CH<sub>2</sub>NH on the (111) surface of molybdenum / r2SCAN+rVV10//rev-vdW-DF2 (remark: the same calculation in rev-vdW-DF2 missed its lab check on binding energies) / ΔG<sub>ads</sub> (harmonic approximation, 200 °C, 10 Pa) -1.33 eV / ΔG<sub>ads</sub> (harmonic approximation, 300 °C, 10 Pa) -1.06 eV / ΔG<sub>ads</sub> (harmonic approximation, 400 °C, 10 Pa) -0.80 eV
Al(acac)(CH<sub>3</sub>)<sub>2</sub>* on Ru(10-15), acac: acetylacetonate / optB88-vdW//rev-vdW-DF2 (remark: the same calculation in rev-vdW-DF2 missed its lab check on binding energies; some starts fell apart, so it may be short-lived) / ΔG<sub>ads</sub> (harmonic approximation, 200 °C, 10 Pa) -1.17 eV / ΔG<sub>ads</sub> (harmonic approximation, 300 °C, 10 Pa) -0.83 eV / ΔG<sub>ads</sub> (harmonic approximation, 400 °C, 10 Pa) -0.51 eV